GGA-PBEsol gives Al2S3 (aluminum sulfide) [Cc] (-1.5% isotropic strain within the (001) plane) a longest S bond length in the first coordination shell of 2.316 Å and a strain perpendicular to the (001) plane of 0.559 %.
AM05 gives NaHgCl2 (sodium mercury chloride) [P4/mmm] a density of electronic states g(E) within roughly 0.2 eV on either side of the Fermi level of 0.243 states/eV per atom and a mean Fermi speed of 6.798 10⁵ m/s.
MACE-MPA-0 (machine-learned potential) predicts that MgO [Fm-3m] has a total energy per atom referenced to the wurtzite (B4) structure of -71.81 meV/atom.
optB88-vdW gives TaVO5 [P21/m] (+3.6% shear strain between [100] and [010]) (remark: doubtful: the cells may differ in a second way, such as a distortion that only some of them made, so their differences needn't come from the stated change) an electron effective mass m* of 1.73 mₑ.